DFT results

Crystal	Symmetry	Method	net magnetization [μB/atom]
Gd₄Bi₂O₉	P3̄m1	DFT-r2SCAN	0.00
Ni2Mn5O12	P2/m	r2SCAN+U	0.79
NaLa3Te4	P63/mmc	r2SCAN+rVV10	0.00
3R-WS2	R3m	vdW-DF-cx	0.00